According to PBE, MoTi [Pm-3m] (on the lattice of NbTi) has an elastic stiffness constant C<sub>44</sub> of 2.33 GPa, a Poisson's ratio (Voigt–Reuss–Hill average) of 0.470, a polycrystalline longitudinal sound velocity of 4.291 km s⁻¹, a transverse wave speed c<sub>T</sub> in a polycrystalline solid of 1.025 km s⁻¹ and a Θ<sub>D</sub> (elastic) of 134.2 K.
At the PET-OMat-S (machine-learned potential) level, C<sub>2</sub>SiTi [P3m1] shows an elastic stiffness constant C<sub>44</sub> of 36.13 GPa, a Poisson's ratio (Voigt–Reuss–Hill average) of 0.319, a polycrystalline longitudinal sound velocity of 8.809 km s⁻¹, a transverse wave speed c<sub>T</sub> in a polycrystalline solid of 4.545 km s⁻¹ and a Θ<sub>D</sub> (elastic) of 664.4 K.
According to PET-MAD-S 1.6 (machine-learned potential), CdPbAs2 [P-4m2] has an elastic stiffness constant C<sub>44</sub> of 27.08 GPa, a Poisson's ratio (Voigt–Reuss–Hill average) of 0.335, a polycrystalline longitudinal sound velocity of 3.390 km s⁻¹, a transverse wave speed c<sub>T</sub> in a polycrystalline solid of 1.688 km s⁻¹ and a Θ<sub>D</sub> (elastic) of 181.7 K.
At the PET-OMat-S (machine-learned potential) level, Al<sub>2</sub>Ni<sub>7</sub>Sn<sub>2</sub> [P-6m2] shows an elastic stiffness constant C<sub>44</sub> of 21.16 GPa.
At the rigid-ion Morse (force field) level, Ba<sub>2</sub>CaO<sub>9</sub>Sn<sub>3</sub> [P4/mmm] shows an elastic stiffness constant C<sub>44</sub> of 86.46 GPa, a Poisson's ratio (Voigt–Reuss–Hill average) of 0.257, a polycrystalline longitudinal sound velocity of 6.458 km s⁻¹, a transverse wave speed c<sub>T</sub> in a polycrystalline solid of 3.694 km s⁻¹ and a Θ<sub>D</sub> (elastic) of 511.0 K.
According to PBE, Al<sub>3</sub>BiPSb [P3m1] has an elastic stiffness constant C<sub>44</sub> of 25.57 GPa, a Poisson's ratio (Voigt–Reuss–Hill average) of 0.277, a polycrystalline longitudinal sound velocity of 4.466 km s⁻¹, a transverse wave speed c<sub>T</sub> in a polycrystalline solid of 2.482 km s⁻¹ and a Θ<sub>D</sub> (elastic) of 271.8 K.
According to PBEsol, O3-type NaCrS2 [R-3m] has an elastic stiffness constant C<sub>44</sub> of 33.77 GPa, a maximum local spin moment of 2.681 Bohr magnetons, a Poisson's ratio (Voigt–Reuss–Hill average) of 0.250, a polycrystalline longitudinal sound velocity of 5.937 km s⁻¹, a transverse wave speed c<sub>T</sub> in a polycrystalline solid of 3.427 km s⁻¹ and a Θ<sub>D</sub> (elastic) of 437.4 K. Experimentally, it has an ordered moment of 2.48 μB (for Cr, powder neutron diffraction).
At the PET-OMat-S (machine-learned potential) level, Ta3Nb4Ru7 [P4mm] shows an elastic stiffness constant C<sub>44</sub> of 62.24 GPa.
According to r2SCAN+rVV10, W [Im-3m] has an elastic stiffness constant C<sub>44</sub> of 155.6 GPa, a Poisson's ratio (Voigt–Reuss–Hill average) of 0.286, a polycrystalline longitudinal sound velocity of 5.309 km s⁻¹, a transverse wave speed c<sub>T</sub> in a polycrystalline solid of 2.908 km s⁻¹ and a Θ<sub>D</sub> (elastic) of 383.9 K. Experimentally, W (Im-3m) has a C44 of 151.4 GPa (single crystal), a Poisson's ratio of 0.28 (bcc), a longitudinal speed of sound of 5.2 km/s (isotropic material), a transverse speed of sound of 2.89 km/s (ultrasonic) and a Debye temperature of 315 K (bcc, calorimetric).
According to SevenNet-0 (machine-learned potential), NbO<sub>6</sub>Sr<sub>2</sub>Zr [P4/mmm] has an elastic stiffness constant C<sub>44</sub> of 50.14 GPa, a Poisson's ratio (Voigt–Reuss–Hill average) of 0.308, a polycrystalline longitudinal sound velocity of 6.845 km s⁻¹, a transverse wave speed c<sub>T</sub> in a polycrystalline solid of 3.603 km s⁻¹ and a Θ<sub>D</sub> (elastic) of 495.1 K.
At the Stillinger-Weber (force field) level, Cd<sub>3</sub>Hg<sub>2</sub>S<sub>2</sub>Se<sub>3</sub> [R3m] shows an elastic stiffness constant C<sub>44</sub> of 25.56 GPa, a Poisson's ratio (Voigt–Reuss–Hill average) of 0.287, a polycrystalline longitudinal sound velocity of 3.836 km s⁻¹, a transverse wave speed c<sub>T</sub> in a polycrystalline solid of 2.097 km s⁻¹ and a Θ<sub>D</sub> (elastic) of 233.1 K.
At the PET-MAD-S 1.6 (machine-learned potential) level, Al3Sb2As [P3m1] shows an elastic stiffness constant C<sub>44</sub> of 28.80 GPa.
According to SevenNet-0 (machine-learned potential), AlNO<sub>4</sub> [P3<sub>1</sub>21] has an elastic stiffness constant C<sub>44</sub> of 44.93 GPa, a Poisson's ratio (Voigt–Reuss–Hill average) of 0.261, a polycrystalline longitudinal sound velocity of 6.227 km s⁻¹, a transverse wave speed c<sub>T</sub> in a polycrystalline solid of 3.543 km s⁻¹ and a Θ<sub>D</sub> (elastic) of 534.9 K.
According to PBE+D3(BJ), h-GaTe has an elastic stiffness constant C<sub>44</sub> of 10.36 GPa, a Poisson's ratio (Voigt–Reuss–Hill average) of 0.234 and a D(E) averaged from about 0.2 eV below to about 0.2 eV above E<sub>F</sub> of 0.016 states/eV per atom.
At the PET-MAD-S 1.6 (machine-learned potential) level, ClGe<sub>2</sub>PZr<sub>2</sub> [P4mm] shows an elastic stiffness constant C<sub>44</sub> of 68.22 GPa, a Poisson's ratio (Voigt–Reuss–Hill average) of 0.250, a polycrystalline longitudinal sound velocity of 5.809 km s⁻¹, a transverse wave speed c<sub>T</sub> in a polycrystalline solid of 3.353 km s⁻¹ and a Θ<sub>D</sub> (elastic) of 420.1 K.
At the PBE level, PbSnSTe [P4/mmm] shows an elastic stiffness constant C<sub>44</sub> of 15.61 GPa, a Poisson's ratio (Voigt–Reuss–Hill average) of 0.249, a polycrystalline longitudinal sound velocity of 3.468 km s⁻¹, a transverse wave speed c<sub>T</sub> in a polycrystalline solid of 2.005 km s⁻¹ and a Θ<sub>D</sub> (elastic) of 211.7 K.
According to MACE-MPA-0 (machine-learned potential), GaN<sub>3</sub>Sc<sub>2</sub> [P-3m1] has an elastic stiffness constant C<sub>44</sub> of 99.36 GPa, a Poisson's ratio (Voigt–Reuss–Hill average) of 0.263, a polycrystalline longitudinal sound velocity of 8.325 km s⁻¹, a transverse wave speed c<sub>T</sub> in a polycrystalline solid of 4.724 km s⁻¹ and a Θ<sub>D</sub> (elastic) of 706.1 K.
At the SevenNet-l3i5 (machine-learned potential) level, AgAl<sub>4</sub>Cu [P4/mmm] shows an elastic stiffness constant C<sub>44</sub> of 31.43 GPa, a Poisson's ratio (Voigt–Reuss–Hill average) of 0.357, a polycrystalline longitudinal sound velocity of 5.280 km s⁻¹, a transverse wave speed c<sub>T</sub> in a polycrystalline solid of 2.487 km s⁻¹ and a Θ<sub>D</sub> (elastic) of 318.6 K.
At the PET-OMat-S (machine-learned potential) level, wurtzite SnC [P63mc] shows an elastic stiffness constant C<sub>44</sub> of 79.31 GPa.
According to GFN1-xTB (tight binding), AlGa<sub>2</sub>P<sub>3</sub> [P3m1] has an elastic stiffness constant C<sub>44</sub> of 33.63 GPa, a Poisson's ratio (Voigt–Reuss–Hill average) of 0.270, a theoretical Vickers hardness (H<sub>v</sub>, empirical model) of 5.684 GPa, a polycrystalline longitudinal sound velocity of 6.066 km s⁻¹, a transverse wave speed c<sub>T</sub> in a polycrystalline solid of 3.406 km s⁻¹ and a Θ<sub>D</sub> (elastic) of 402.0 K.
According to PET-OMat-S+D3(BJ) (machine-learned potential), Y2In3N5 [R-3m] has an elastic stiffness constant C<sub>44</sub> of 79.05 GPa, a Poisson's ratio (Voigt–Reuss–Hill average) of 0.272, a polycrystalline longitudinal sound velocity of 6.212 km s⁻¹, a transverse wave speed c<sub>T</sub> in a polycrystalline solid of 3.476 km s⁻¹ and a Θ<sub>D</sub> (elastic) of 485.4 K.
At the PET-MAD-S 1.6 (machine-learned potential) level, N<sub>2</sub>SiZn [R3m] shows an elastic stiffness constant C<sub>44</sub> of 82.55 GPa.
According to MACE-MPA-0 (machine-learned potential), Cr<sub>2</sub>HfN<sub>7</sub>Ti<sub>4</sub> [R3m] has an elastic stiffness constant C<sub>44</sub> of 137.6 GPa.
At the SevenNet-l3i5 (machine-learned potential) level, InN<sub>6</sub>Sc<sub>3</sub>Y<sub>2</sub> [P3m1] shows an elastic stiffness constant C<sub>44</sub> of 97.36 GPa, a Poisson's ratio (Voigt–Reuss–Hill average) of 0.254, a polycrystalline longitudinal sound velocity of 7.595 km s⁻¹, a transverse wave speed c<sub>T</sub> in a polycrystalline solid of 4.361 km s⁻¹ and a Θ<sub>D</sub> (elastic) of 615.4 K.
According to MACE-MPA-0 (machine-learned potential), Hf4Al2CO [P-3m1] has an elastic stiffness constant C<sub>44</sub> of 97.85 GPa.
At the MEAM (force field) level, hcp Fe shows an elastic stiffness constant C<sub>44</sub> of 44.20 GPa, a Poisson's ratio (Voigt–Reuss–Hill average) of 0.377, a polycrystalline longitudinal sound velocity of 5.473 km s⁻¹, a transverse wave speed c<sub>T</sub> in a polycrystalline solid of 2.436 km s⁻¹ and a Θ<sub>D</sub> (elastic) of 359.9 K. As measured, Fe (Im-3m) has a longitudinal speed of sound of 5.96 km/s (bulk (plate) velocity). As measured, Fe (phase not stated) has a transverse speed of sound of 3240 m/s (Armco iron (commercially pure)). As measured, Fe (α, Im-3m) has a Debye temperature of 470 K. As measured, Fe (α, bcc, Im-3m) has a Poisson's ratio of 0.28.
At the SevenNet-l3i5+D3(BJ) (machine-learned potential) level, PBr3 [P63] shows an elastic stiffness constant C<sub>44</sub> of 4.74 GPa and a Poisson's ratio (Voigt–Reuss–Hill average) of 0.279.
According to PBE, MgZr<sub>3</sub> [Pm-3m] has an elastic stiffness constant C<sub>44</sub> of 50.44 GPa, a Poisson's ratio (Voigt–Reuss–Hill average) of 0.285, a polycrystalline longitudinal sound velocity of 4.972 km s⁻¹, a transverse wave speed c<sub>T</sub> in a polycrystalline solid of 2.727 km s⁻¹ and a Θ<sub>D</sub> (elastic) of 319.3 K.
At the MACE-MPA-0 (machine-learned potential) level, Hf2ZrNb2N5 [R-3m] shows an elastic stiffness constant C<sub>44</sub> of 155.7 GPa, a Poisson's ratio (Voigt–Reuss–Hill average) of 0.327, a polycrystalline longitudinal sound velocity of 6.509 km s⁻¹, a transverse wave speed c<sub>T</sub> in a polycrystalline solid of 3.301 km s⁻¹ and a Θ<sub>D</sub> (elastic) of 488.2 K.
At the MEAM (force field) level, PdNi2 [P63/mmc] shows an elastic stiffness constant C<sub>44</sub> of 34.96 GPa.
At the Stillinger-Weber (force field) level, CdSe<sub>3</sub>Zn<sub>2</sub> [P3m1] shows an elastic stiffness constant C<sub>44</sub> of 24.19 GPa.
According to PET-OMAD-S (machine-learned potential), InN<sub>5</sub>Sc<sub>4</sub> [R-3m] has an elastic stiffness constant C<sub>44</sub> of 110.1 GPa, a Poisson's ratio (Voigt–Reuss–Hill average) of 0.230, a polycrystalline longitudinal sound velocity of 8.350 km s⁻¹, a transverse wave speed c<sub>T</sub> in a polycrystalline solid of 4.942 km s⁻¹ and a Θ<sub>D</sub> (elastic) of 723.6 K.